{"formula": "In2S3 bilayer of the α-In2Se3 type, fourfold side down over fourfold side up, going from AcBbA BcCaB to AcBbA CaAbC stacking by sliding", "case": "under -2% biaxial strain, stacking listed bottom to top, anions in uppercase", "xc": "rev-vdW-DF2", "remark": "not checked against measurements; a layer's own planes slip at some shifts, so it may keep its form only by symmetry; this method probably binds layers somewhat too strongly; a change to the β form may be easier than sliding", "sliding barrier ΔE [meV per unit cell]": 17.22, "activation energy per unit area for layer sliding [meV/Å^2]": 1.368}